Compound & Symmetry & System & Theory & Electron affinity [eV] \\
\hline
MgBaS$_{2}$ & - & (001) slab, thickness ≈ 9 Å, indices referred to the ordered cell & TASK & 0.86 \\
monoclinic AlNaSe$_{2}$ & C2/m & (001) face, film thickness 11.3 Å & PBEsol & 3.61 \\
monoclinic Hg$_{3}$Cd$_{2}$STe$_{4}$ & Cm & (010) face, film thickness 4.5 Å & optPBE-vdW & 3.98 \\
trigonal cesium hexafluoroplatinate(IV) & P-3m1 & (11-20) face, film thickness 12.4 Å & TM & 3.42 \\